diamond-cubic Ge [Fd-3m], Cd on Ge's site, at the measured lattice, charge 0, spin 1, about C3v symmetry
functional: HSE
remark: probably depends on the cell's size; sensitive to the k-mesh
N↑ − N↓ summed over all Cd atoms: 0.17 electrons
N↑ − N↓ summed over all Ge atoms: 1.84 electrons